Computed values

When TaAu$_{2}$ [Cmcm] is calculated with r2SCAN, the density is 18.47 g/cm³, the energy above competing phases is 57 meV/atom, the cohesive energy is 4.98 eV/atom and the states at Fermi level is 0.39 per eV per atom.

As measured, MoO3 (orthorhombic, Pnma) has a density of 4.692 g/cm³. As measured, MoO3 (rhombic, Pnma) has a cohesive energy of 5.5367 eV per atom (0 K). We ran r2SCAN on MoO3 [P63/m] and found that its density is 3.88 g/cm³, its energy above competing phases is 45 meV/atom and its cohesive energy is 5.56 eV/atom.

We ran r2SCAN on NaCuTiO$_{3}$ [C2/m] and found that its density is 3.45 g/cm³, its energy above competing phases is 65 meV/atom and its cohesive energy is 5.28 eV/atom.

As measured, Mg3V2O8 (Cmce) has a density of 3.473 g/cm³ (orthorhombic, calculated crystallographic density). We ran PBEsol on Mg$_{3}$V$_{2}$O$_{8}$ (magnesium orthovanadate) [Cmce] and found that its density is 3.51 g/cm³ and its energy above competing phases is -25 meV/atom.

When La$_{3}$TaS$_{7}$ [P6$_{3}$mc] is calculated with r2SCAN, the density is 4.91 g/cm³ and the cohesive energy is 5.71 eV/atom.

We ran r2SCAN on CaPaSb2 [R-3m] and found that its density is 6.63 g/cm³, its energy above competing phases is -18 meV/atom, its cohesive energy is 4.34 eV/atom and its states at Fermi level is 0.16 per eV per atom.

When MnCoPdSn [F$\bar{4}$3m] is calculated with r2SCAN, the density is 9.26 g/cm³, the energy above competing phases is 46 meV/atom, the cohesive energy is 4.13 eV/atom and the states at Fermi level is 0.24 per eV per atom.

We ran r2SCAN on ScTiCo$_{2}$Si$_{2}$ [Pmn2$_{1}$] and found that its density is 5.36 g/cm³, its energy above competing phases is 20 meV/atom, its cohesive energy is 5.34 eV/atom and its states at Fermi level is 0.28 per eV per atom.

We ran LDA on Ir$_{6}$BeGa$_{4}$Al [P4mm] and found that its density is 15.73 g/cm³, its energy above competing phases is 1 meV/atom and its states at Fermi level is 0.14 per eV per atom.

We ran r2SCAN+rVV10 on Nb$_{3}$VO$_{6}$(SO$_{4}$)$_{4}$ [P1] and found that its density is 3.54 g/cm³, its energy above competing phases is 17 meV/atom and its cohesive energy is 5.37 eV/atom.

When RbMgSiTe$_{3}$ [C2/m] is calculated with r2SCAN+rVV10, the density is 4.21 g/cm³, the energy above competing phases is -8 meV/atom and the cohesive energy is 3.28 eV/atom.

When Sc$_{3}$Au$_{3}$Sb$_{4}$ [I$\bar{4}$3d] is calculated with r2SCAN, the density is 9.01 g/cm³, the energy above competing phases is 47 meV/atom and the cohesive energy is 3.94 eV/atom.